Computed values

compound & space group & method & remark & energy of mixing from RbCdSbCl6 and RbCdSbBr6 in the P312 structure [meV/atom] \\
\hline
RbCdSbBr3Cl3 & P1, no. 1 & hybrid DFT (HSE06) & doubtful: it includes the strain energy of another functional's geometry & 0.467 \\